Zn3MgSeTe3 (space group Amm2) | HSE06 | calculated band gap: 1.61 eV
Ag2Ni3Co5 (space group Amm2) | PBEsol | volume: 11.7 Å³ per atom